{"compound": "Sr2YAg", "space_group": "P4mm", "method": "r2SCAN", "shortest Y–Ag bond length [Å]": 3.05, "shortest Sr–Ag bond length [Å]": 3.49, "first-neighbor distance r(Sr–Sr) [Å]": 3.83}
{"compound": "InGaN (In fraction 0.1875)/GaN, coherently strained to (10−10)-oriented GaN", "method": "HSE06 + spin-orbit coupling", "remark": "this method failed a lab check: barrier for holes", "valence band offset ΔEv (positive if lower in GaN) [eV]": 0.168}
{"compound": "La4IrPtI2", "space_group": "P2/m", "system": "193Ir Mössbauer spectrum", "method": "r2SCAN+rVV10", "Ir Mössbauer ΔEQ [mm/s]": -2.64, "EFG tensor eigenvalue Vzz for Ir [×10²¹ V/m²]": -15.3, "quadrupole asymmetry parameter for iridium": 0.85}
{"compound": "V3WMn2", "space_group": "P4/mmm", "method": "r2SCAN + spin-orbit coupling", "manganese orbital moment m_orb for S ∥ c [μ_B]": 0.014, "m_orb(Mn) for M ∥ a [μ_B]": 0.015}
{"compound": "NaCu2(SeO4)2(OH)2", "space_group": "C2/m", "method": "r2SCAN", "opposite-spin valence band edge below the VBM [eV]": 0.19, "E_CBM(opposite spin) − E_CBM [eV]": 0.10}
{"compound": "SrPdPtGa2", "space_group": "P4/nmm", "method": "r2SCAN", "EFG tensor eigenvalue Vzz for Pt [×10²¹ V/m²]": -6.35, "quadrupole asymmetry parameter for platinum": 0.00}
{"compound": "Y3Os4Ge13", "space_group": "Pm-3n", "system": "189Os Mössbauer spectrum", "method": "r2SCAN", "Os quadrupole coupling constant [mm/s]": 2.83, "EFG tensor eigenvalue Vzz for Os [×10²¹ V/m²]": 3.97, "quadrupole asymmetry parameter for osmium": 0.00}
{"compound": "LiSr6Tl", "space_group": "I4/mmm", "method": "r2SCAN", "EFG tensor eigenvalue Vzz for Li [×10²¹ V/m²]": 0.05, "quadrupole asymmetry parameter for lithium": 0.00, "Li quadrupolar coupling constant CQ (absolute value) [MHz]": 0.048, "max. NQR freq. (Li) [MHz]": 0.024}
{"compound": "Cu2FeSnS4 (copper iron tin sulphide)", "space_group": "P-42m", "method": "r2SCAN", "quadrupole asymmetry parameter for copper": 0.17}
{"compound": "BaYAuTe2Se", "space_group": "Cmcm", "system": "197Au Mössbauer spectrum", "method": "r2SCAN+rVV10", "Au Mössbauer ΔEQ [mm/s]": -0.57, "EFG tensor eigenvalue Vzz for Au [×10²¹ V/m²]": -5.19, "quadrupole asymmetry parameter for gold": 0.48}
{"compound": "two-layer pseudowollastonite (monocalcium silicate)", "system": "C_O, at (0.11, 0.31, 0.75), Wyckoff 8f, defect E_form minimized over allowed chemical potentials", "method": "r2SCAN with HSE06 band edges", "remark": "further charges may be stable", "defect formation energy at the valence band maximum (q = +4) [eV]": -2.42, "defect formation energy at the valence band maximum (q = +3) [eV]": -1.79}
{"compound": "Ca2IrPt3Sn4", "space_group": "P-4m2", "method": "r2SCAN", "EFG tensor eigenvalue Vzz for Ir [×10²¹ V/m²]": -4.38, "quadrupole asymmetry parameter for iridium": 0.00}
{"compound": "CsNaTiO3", "space_group": "Cmcm", "system": "Ti_Na", "method": "r2SCAN with HSE06 band edges", "trap depth Ec − Et (2+/1+) [eV]": 1.13}
{"compound": "C6H3ClN3S2Se2", "space_group": "P212121", "method": "r2SCAN+rVV10", "4p orbital population per Se atom (occupied states)": 3.7, "occupied Se 4p band center relative to the valence band maximum [eV]": -4.41, "3p orbital population per S atom (occupied states)": 3.6, "occupied S 3p band center relative to the valence band maximum [eV]": -4.75, "3p orbital population per Cl atom (occupied states)": 5.0, "occupied Cl 3p band center relative to the valence band maximum [eV]": -5.29}
{"compound": "CrMn2Pt", "space_group": "P4/mmm", "method": "r2SCAN + spin-orbit coupling", "manganese orbital moment m_orb for S ∥ c [μ_B]": 0.020, "platinum orbital moment m_orb for S ∥ c [μ_B]": 0.057, "m_orb(Mn) for M ∥ a [μ_B]": 0.020, "m_orb(Pt) for M ∥ a [μ_B]": 0.034}
{"compound": "CaYMg", "space_group": "P4/nmm", "method": "r2SCAN", "EFG tensor eigenvalue Vzz for Ca [×10²¹ V/m²]": -0.73, "quadrupole asymmetry parameter for calcium": 0.00, "Ca quadrupolar coupling constant CQ (absolute value) [MHz]": 0.721, "max. NQR freq. (Ca) [MHz]": 0.154, "EFG tensor eigenvalue Vzz for Y [×10²¹ V/m²]": 3.36, "quadrupole asymmetry parameter for yttrium": 0.00}